First-principles data

baddeleyite (ZrO$_2$), Nb on the Zr site neighboring Sr on the Zr site, charge 0, spin 1/2, about C1 symmetry, nucleus: Sr with 7 O at 2.34 to 2.47 Å, part of the defect, 2.38 Å from the atom with the most spin / DD-PBE0 on HSE06 geometries (remark: this charge is never the stable one) / integrated spin magnetization in the atom's Voronoi volume 0.017 electrons
w-AlN, S on the N site neighboring Ti on the Al site, charge +1, spin 1/2, about Cs symmetry, nucleus: Al with 4 N at 1.85 to 1.94 Å, 2.72 Å from the atom with the most spin / HSE / integrated spin magnetization in the atom's Voronoi volume 0.006 electrons
alpha-Al$_2$O$_3$ [R-3c, no. 167], Hf on the Al site neighboring Zr on the Al site, charge -1, spin 1/2, about C1 symmetry, nucleus: Hf with 6 O at 2.06 to 2.21 Å, part of the defect, 2.56 Å from the atom with the most spin / DD-PBE0 on HSE06 geometries / integrated spin magnetization in the atom's Voronoi volume 0.270 electrons
hexagonal La$_2$O$_3$ [P-3m1, no. 164], Sn on the La site, charge 0, spin 1/2, about C3v symmetry, nucleus: La with 7 O at 2.35 to 2.71 Å, 3.63 Å from the atom with the most spin, mean of 3 alike / HSE (remark: this charge is never the stable one) / integrated spin magnetization in the atom's Voronoi volume 0.003 electrons / d contribution to the site's PAW-sphere spin magnetisation 0.001 electrons
cubic Y$_2$O$_3$ [Ia-3, no. 206], interstitial O neighboring interstitial O, charge +1, spin 1/2, about C1 symmetry, nucleus: Y with 6 O at 2.16 to 2.32 Å, 2.3 Å from the atom with the most spin / r2SCAN on HSE06 geometries / integrated spin magnetization in the atom's Voronoi volume -0.004 electrons
diamond-cubic Ge [Fd-3m], In on Ge's site next to N on Ge's site, at the measured lattice, charge -1, spin 1/2, about C3v symmetry, nucleus: Ge with 1 N at 2.06 Å and 3 Ge at 2.49 to 2.51 Å, with the most spin, mean of 3 alike / r2SCAN on HSE06 geometries (remark: the cell is far too small for this state; sensitive to the k-mesh) / integrated spin magnetization in the atom's Voronoi volume 0.072 electrons
HfZrO4 [Pc], La on Zr's site next to La on Zr's site, polar orthorhombic phase, Hf and Zr in alternate (001) planes, charge -1, spin 1/2, about C1 symmetry, nucleus: Hf with 7 O at 2.00 to 2.36 Å, 2.08 Å from the atom with the most spin / DD-PBE0 on HSE06 geometries (remark: this charge is never the stable one) / integrated spin magnetization in the atom's Voronoi volume -0.011 electrons
monoclinic HfO$_2$, Al on the Hf site neighboring S on the O site, charge 0, spin 1/2, on the O site with 3 Hf at a mean 2.08 Å, about C1 symmetry, nucleus: Hf with 6 O at 2.04 to 2.24 Å and 1 S at 2.71 Å, 2.71 Å from the atom with the most spin / DD-PBE0 on HSE06 geometries (remark: this charge is never the stable one) / integrated spin magnetization in the atom's Voronoi volume 0.060 electrons
4H-SiC [P63mc], S on C's site next to vanadium (V, which isn't a vacancy) on Si's site, 4H polytype, charge +1, spin 1, on the quasi-cubic site of C and the quasi-cubic site of Si, about C3v symmetry, nucleus: Si with 4 C at 1.84 to 1.90 Å, 3.16 Å from the atom with the most spin, mean of 6 alike / PBEsol on HSE06 geometries / integrated spin magnetization in the atom's Voronoi volume 0.009 electrons
c-Si, substitutional Se dopant neighboring Ni at an interstitial site, charge +1, spin 1/2, about Cs symmetry, nucleus: Se with 1 Ni at 2.43 Å and 4 Si at 2.46 to 2.68 Å, part of the defect, 2.49 Å from the atom with the most spin / HSE (remark: probably depends on the cell's size) / integrated spin magnetization in the atom's Voronoi volume 0.046 electrons / local s-channel spin population (PAW-sphere projection) 0.054 electrons / atomic p spin population ρ$_p$ (PAW sphere) -0.014 electrons / d contribution to the site's PAW-sphere spin magnetisation 0.002 electrons
α-quartz SiO$_2$, Zr on the Si site neighboring Zr on the Si site, charge -1, spin 1/2, about C1 symmetry, nucleus: O with 2 Zr at 1.93 to 1.98 Å, 1.98 Å from the atom with the most spin / r2SCAN on HSE06 geometries (remark: a lower, rearranged state exists) / integrated spin magnetization in the atom's Voronoi volume 0.079 electrons
C [Fd-3m], Al on C's site next to N on C's site, charge -1, spin 1/2, about Cs symmetry, nucleus: C with 3 C at 1.49 to 1.50 Å, with the most spin / r2SCAN on HSE06 geometries / integrated spin magnetization in the atom's Voronoi volume 0.529 electrons
wurtzite GaN, W at an interstitial site, charge +1, spin 1/2, about Cs symmetry, nucleus: Ga with 4 N at 1.93 to 1.96 Å, 4.01 Å from the atom with the most spin, mean of 2 alike / DD-PBE0 on HSE06 geometries / integrated spin magnetization in the atom's Voronoi volume 0.002 electrons
rutile TiO$_2$ [P4$_2$/mnm, no. 136], H at an interstitial site neighboring H at an interstitial site, charge 0, spin 1, about C1 symmetry, nucleus: Ti with 6 O at 1.99 to 2.04 Å, 7.49 Å from the atom with the most spin / PBEsol on HSE06 geometries / integrated spin magnetization in the atom's Voronoi volume 0.373 electrons
HfSiO$_4$ [I4$_1$/amd, no. 141], F on the O site neighboring the O vacancy, charge 0, spin 1/2, about Cs symmetry, nucleus: F with 2 Hf at 2.06 to 2.27 Å and 1 Si at 2.35 Å, part of the defect, 2.35 Å from the atom with the most spin / HSE (remark: this charge is never the stable one) / integrated spin magnetization in the atom's Voronoi volume 0.064 electrons / local s-channel spin population (PAW-sphere projection) 0.005 electrons / atomic p spin population ρ$_p$ (PAW sphere) 0.021 electrons
zinc-blende GaP, O on the P site neighboring S on the P site, charge +1, spin 1/2, about Cs symmetry, nucleus: P with 4 Ga at 2.34 to 2.37 Å, 6.03 Å from the atom with the most spin / r2SCAN on HSE06 geometries (remark: this charge is never the stable one) / integrated spin magnetization in the atom's Voronoi volume 0.012 electrons
cubic GaAs, Ir on the Ga site, charge 0, spin 1, about Cs symmetry, nucleus: Ir with 4 As at 2.38 to 2.41 Å, part of the defect and with the most spin / HSE (remark: the ground state is unsure) / integrated spin magnetization in the atom's Voronoi volume 0.944 electrons / local s-channel spin population (PAW-sphere projection) 0.043 electrons / atomic p spin population ρ$_p$ (PAW sphere) 0.029 electrons / d contribution to the site's PAW-sphere spin magnetisation 0.685 electrons / N$_f$↑ − N$_f$↓ in the atom's PAW sphere -0.001 electrons
beta-Si$_3$N$_4$, Hg on the Si site, charge +1, spin 3/2, about C1 symmetry, nucleus: Si with 4 N at 1.71 to 1.74 Å, 1.74 Å from the atom with the most spin, the higher in isotropic coupling's size of 2 such / r2SCAN on HSE06 geometries (remark: the ground state is unsure) / integrated spin magnetization in the atom's Voronoi volume -0.002 electrons
rutile SnO$_2$, Pt on the Sn site, charge +1, spin 1/2, about D2h symmetry, nucleus: Sn with 6 O at 2.06 to 2.07 Å, 5.87 Å from the atom with the most spin, mean of 4 alike / HSE / integrated spin magnetization in the atom's Voronoi volume 0.000 electrons
zinc-blende InP [F-43m], O on P's site next to O on P's site, charge +1, spin 1/2, about Cs symmetry, nucleus: P with 4 In at 2.55 to 2.62 Å, 2.62 Å from the atom with the most spin, mean of 2 alike / r2SCAN on HSE06 geometries (remark: this charge is never the stable one) / integrated spin magnetization in the atom's Voronoi volume 0.111 electrons
MgO [Fm-3m, no. 225], Hf on the Mg site, charge 0, spin 1, about C2h symmetry, nucleus: Hf with 6 O at 2.19 to 2.22 Å, part of the defect and with the most spin / DD-PBE0 on HSE06 geometries / integrated spin magnetization in the atom's Voronoi volume 1.174 electrons
zinc-blende SiGe [F-43m, no. 216], Mn at an interstitial site, an ordered alloy, charge +2, spin 5/2, about Td symmetry, nucleus: Si with 4 Ge at 2.40 Å, 6.07 Å from the atom with the most spin, mean of 12 alike / r2SCAN on HSE06 geometries / integrated spin magnetization in the atom's Voronoi volume 0.007 electrons
c-In$_2$O$_3$, N on the O site neighboring Zn on the In site, charge +3, spin 1/2, on the In site with 6 O at a mean 2.19 Å, about C1 symmetry, nucleus: In with 5 O at 2.07 to 2.17 Å, 3.69 Å from the atom with the most spin / PBEsol on HSE06 geometries / integrated spin magnetization in the atom's Voronoi volume 0.002 electrons
wurtzite ZnO, Pd on the Zn site, charge -1, spin 1/2, about Cs symmetry, nucleus: Pd with 3 O at 2.10 to 2.31 Å, part of the defect and with the most spin / PBEsol on HSE06 geometries / integrated spin magnetization in the atom's Voronoi volume 0.612 electrons